Computed values

Calculations on gaseous RhH2Cl (name: chlorodihydridorhodium) with binary-encounter-Bethe (BEB) theory on G0W0 levels//ωB97X-D3(BJ) (remark: not checked against measurements; a species has a lower, rearranged form) yield a total ionisation cross section σ_ion for 10 eV electrons of 0.0908 Å², a total ionisation cross section σ_ion for 12 eV electrons of 0.647 Å², a total ionisation cross section σ_ion for 15 eV electrons of 2.30 Å², a total ionisation cross section σ_ion for 20 eV electrons of 4.90 Å², a total ionisation cross section σ_ion for 30 eV electrons of 8.11 Å² and a total ionisation cross section σ_ion for 50 eV electrons of 10.5 Å². With binary-encounter-Bethe (BEB) theory on G0W0 levels//ωB97X-D3(BJ), we obtain for gaseous IrBr3 (name: iridium tribromide) (remark: not checked against measurements) a total ionisation cross section σ_ion for 10 eV electrons of 0.162 Å², a total ionisation cross section σ_ion for 12 eV electrons of 1.24 Å², a total ionisation cross section σ_ion for 15 eV electrons of 4.43 Å², a total ionisation cross section σ_ion for 20 eV electrons of 9.24 Å², a total ionisation cross section σ_ion for 30 eV electrons of 14.9 Å² and a total ionisation cross section σ_ion for 50 eV electrons of 18.7 Å². With binary-encounter-Bethe (BEB) theory on G0W0 levels//ωB97X-D3(BJ), we obtain for gaseous RuHCl3 (name: trichlorohydridoruthenium) (remark: not checked against measurements; a ground state's spin is unsure) a total ionisation cross section σ_ion for 10 eV electrons of 0.0387 Å², a total ionisation cross section σ_ion for 12 eV electrons of 0.453 Å², a total ionisation cross section σ_ion for 15 eV electrons of 2.37 Å², a total ionisation cross section σ_ion for 20 eV electrons of 6.36 Å², a total ionisation cross section σ_ion for 30 eV electrons of 11.4 Å² and a total ionisation cross section σ_ion for 50 eV electrons of 15.3 Å². With binary-encounter-Bethe (BEB) theory on Hartree-Fock orbitals with an ωB97M-V threshold, we obtain for gaseous MnS (name: manganese monosulfide) (remark: not checked against measurements; its ionization threshold is unsure) a total ionisation cross section σ_ion for 10 eV electrons of 0.864 Å². With binary-encounter-Bethe (BEB) theory on G0W0 levels//ωB97X-D3(BJ), we obtain for gaseous SbBr (name: antimony monobromide) (remark: not checked against measurements) a total ionisation cross section σ_ion for 10 eV electrons of 0.452 Å², a total ionisation cross section σ_ion for 12 eV electrons of 1.33 Å², a total ionisation cross section σ_ion for 15 eV electrons of 3.25 Å², a total ionisation cross section σ_ion for 20 eV electrons of 5.71 Å², a total ionisation cross section σ_ion for 30 eV electrons of 8.38 Å² and a total ionisation cross section σ_ion for 50 eV electrons of 9.67 Å². Calculations on gaseous Mo(NtBu)2H2 (name: bis(tert-butylimido)dihydridomolybdenum) with binary-encounter-Bethe (BEB) theory on G0W0 levels//ωB97X-D3(BJ) (remark: not checked against measurements) yield a total ionisation cross section σ_ion for 10 eV electrons of 0.233 Å², a total ionisation cross section σ_ion for 12 eV electrons of 1.33 Å², a total ionisation cross section σ_ion for 15 eV electrons of 4.94 Å², a total ionisation cross section σ_ion for 20 eV electrons of 12.8 Å², a total ionisation cross section σ_ion for 30 eV electrons of 23.6 Å² and a total ionisation cross section σ_ion for 50 eV electrons of 32.2 Å². With binary-encounter-Bethe (BEB) theory on G0W0 levels//ωB97X-D3(BJ), we obtain for gaseous Fe(CO)4(PF3) (name: tetracarbonyl(trifluorophosphine)iron) (remark: not checked against measurements) a total ionisation cross section σ_ion for 10 eV electrons of 0.240 Å², a total ionisation cross section σ_ion for 12 eV electrons of 0.733 Å², a total ionisation cross section σ_ion for 15 eV electrons of 1.49 Å², a total ionisation cross section σ_ion for 20 eV electrons of 4.40 Å², a total ionisation cross section σ_ion for 30 eV electrons of 10.8 Å² and a total ionisation cross section σ_ion for 50 eV electrons of 17.5 Å². With binary-encounter-Bethe (BEB) theory on G0W0 levels//ωB97X-D3(BJ), we obtain for gaseous LaOBr (name: bromooxolanthanum) (remark: not checked against measurements) a total ionisation cross section σ_ion for 10 eV electrons of 0.272 Å², a total ionisation cross section σ_ion for 12 eV electrons of 1.88 Å², a total ionisation cross section σ_ion for 15 eV electrons of 4.15 Å², a total ionisation cross section σ_ion for 20 eV electrons of 6.89 Å², a total ionisation cross section σ_ion for 30 eV electrons of 10.2 Å² and a total ionisation cross section σ_ion for 50 eV electrons of 12.6 Å². Calculations on gaseous RuMe(CO)2 (name: dicarbonyl(methyl)ruthenium) with binary-encounter-Bethe (BEB) theory on G0W0 levels//ωB97X-D3(BJ) (remark: not checked against measurements) yield a total ionisation cross section σ_ion for 10 eV electrons of 0.339 Å², a total ionisation cross section σ_ion for 12 eV electrons of 1.34 Å², a total ionisation cross section σ_ion for 15 eV electrons of 2.91 Å², a total ionisation cross section σ_ion for 20 eV electrons of 6.15 Å², a total ionisation cross section σ_ion for 30 eV electrons of 10.9 Å² and a total ionisation cross section σ_ion for 50 eV electrons of 14.9 Å². With binary-encounter-Bethe (BEB) theory on G0W0 levels//ωB97X-D3(BJ), we obtain for gaseous MoHCl3 (name: trichlorohydridomolybdenum) (remark: not checked against measurements) a total ionisation cross section σ_ion for 10 eV electrons of 0.0811 Å², a total ionisation cross section σ_ion for 12 eV electrons of 0.326 Å², a total ionisation cross section σ_ion for 15 eV electrons of 2.27 Å², a total ionisation cross section σ_ion for 20 eV electrons of 6.25 Å², a total ionisation cross section σ_ion for 30 eV electrons of 11.2 Å² and a total ionisation cross section σ_ion for 50 eV electrons of 14.9 Å². Calculations on gaseous RuS3 (name: ruthenium trisulfide) with binary-encounter-Bethe (BEB) theory on G0W0 levels//ωB97X-D3(BJ) (remark: not checked against measurements) yield a total ionisation cross section σ_ion for 10 eV electrons of 0.162 Å², a total ionisation cross section σ_ion for 12 eV electrons of 1.47 Å², a total ionisation cross section σ_ion for 15 eV electrons of 4.28 Å², a total ionisation cross section σ_ion for 20 eV electrons of 8.30 Å², a total ionisation cross section σ_ion for 30 eV electrons of 13.3 Å² and a total ionisation cross section σ_ion for 50 eV electrons of 16.5 Å². Calculations on gaseous GeCl2(NH3) (name: amminedichlorogermanium) with binary-encounter-Bethe (BEB) theory on G0W0 levels//ωB97X-D3(BJ) (remark: not checked against measurements) yield a total ionisation cross section σ_ion for 10 eV electrons of 0.129 Å², a total ionisation cross section σ_ion for 12 eV electrons of 0.930 Å², a total ionisation cross section σ_ion for 15 eV electrons of 3.21 Å², a total ionisation cross section σ_ion for 20 eV electrons of 6.57 Å², a total ionisation cross section σ_ion for 30 eV electrons of 11.0 Å² and a total ionisation cross section σ_ion for 50 eV electrons of 14.1 Å².